Q: What does r2SCAN give for the silicon-magnesium pair (Si<sub>Ga</sub>–Mg<sub>Ga</sub>) in wurtzite gallium nitride (charge 0, C1 symmetry, local vibrational mode: the 4th highest of 9, mainly a stretch of N-Si) (remark: may lie within the host's longitudinal optical band)?
A: The change in harmonic wavenumber when the defect's silicon-28 atom is replaced by silicon-30 is -4.4 cm^-1.

Task: estimate the r2SCAN result for the scandium-boron pair (Sc<sub>Si</sub>–B<sub>Si</sub>) in 4H-silicon carbide (4H polytype, charge -1, Cs symmetry, local vibrational mode: the 3rd highest of 4, in a phonon gap) (remark: its lab check passed, but had no case like this).
Answer: ¹¹B→¹⁰B isotope shift of the harmonic frequency for the defect's B atom 6.8 cm^-1